{"formula": "RaHfO3", "sg": "Pm-3m", "xc": "r2SCAN", "bulk modulus [GPa]": 168}
{"formula": "Hg₂GeSe₄", "sg": "No. 111", "xc": "DD-RSH-CAM with spin-orbit coupling", "computed excess of the least direct gap over the band gap by DD-RSH-CAM [eV]": 0.00}
{"formula": "Sc₂SiBSe", "sg": "No. 194", "case": "(101̄1) surface plane", "xc": "r2SCAN", "surface energy [J/m²]": 1.26}
{"formula": "rhombohedral bismuth ferrite", "sg": "No. 161", "xc": "r2SCAN+U+rVV10", "lowest optical vibration [cm⁻¹]": 83}
{"formula": "ZnAl3ZrN5", "sg": "P21", "xc": "r2SCAN", "shear modulus [GPa]": 87, "Young's modulus [GPa]": 224}
{"formula": "Ti2Be3Si", "sg": "R-3m", "xc": "r2SCAN", "density [g/cm³]": 3.62, "energy above competing phases [meV/atom]": 19, "cohesive energy [eV/atom]": 4.69, "states at Fermi level [per eV per atom]": 0.34}
{"formula": "V₃SbO₁₀", "sg": "No. 1", "xc": "r2SCAN", "energy of formation [eV per atom]": -2.18}
{"formula": "Li₃W₂O₇", "sg": "No. 36", "case": "wavelength: 633, thickness: 10", "xc": "r2SCAN+rVV10", "redness a*": 0.00, "yellowness b*": -12, "chroma C*": 12, "share of sunlight that a flat surface absorbs [%]": 73, "transmittance of daylight through a film 10 nm thick [%]": 94, "width of the hyperbolic range of photon energy [eV]": 0.54}
{"formula": "Cs4Ge3Si", "sg": "P-43n", "xc": "r2SCAN", "energy of formation [eV per atom]": -0.28}
{"formula": "HgZn2Se3", "sg": "I-4m2", "xc": "HSE06", "computed least direct gap [eV]": 1.31}
{"formula": "alpha-vanadium pentoxide", "xc": "r2SCAN", "energy of formation [eV per atom]": -2.47, "experimental value": "formation enthalpy = -373 kcal/mol (298 K)"}
{"formula": "Ti9O2N4", "sg": "P-3c1", "xc": "r2SCAN", "density [g/cm³]": 5.17, "energy above competing phases [meV/atom]": 42, "cohesive energy [eV/atom]": 6.31, "states at Fermi level [per eV per atom]": 0.42}